Simulation summary

| Crystal | Case | Method | Remark | Minimum log10 ratio of the uptake rate on Cu(111) to that on SiOCH at 150 °C | Minimum log10 ratio of the uptake rate on Cu(111) to that on SiOCH at 350 °C |
|---|---|---|---|---|---|
| bare Cu(111) against SiOCH (modelled by methylated amorphous SiO2 with 2.8 Si-CH3 and 1.4 OH per nm²) | initial uptake of (cyclopentadienyl)trimethoxohafnium with no inhibitor, gas-phase precursor at a pressure of 10 Pa | transition-state theory on optB88-vdW//r2SCAN+rVV10 (no better than guessing on published processes) | r2SCAN+rVV10 missed its lab check on sticking probabilities; first steps on ideal surfaces, not a film's selectivity; one patch of a glass that a learned potential made; the limits are for a further step that takes 1 s or no time; the slab may have a lower form; this approach missed its lab check on selectivity | -5.4 | -6.8 |